Computed values

When the reaction BCl3 → BCl2* + Cl* (dissociative adsorption) on bare wurtzite ZnO(10-10) (slab area 1.34 nm² per cell) is calculated with r2SCAN+rVV10, the TS bond length of the new B-O bond is 1.38 Å, the TS bond length of the new Cl-Zn bond is 2.31 Å and the TS bond length of the scissile B-Cl bond is 2.27 Å.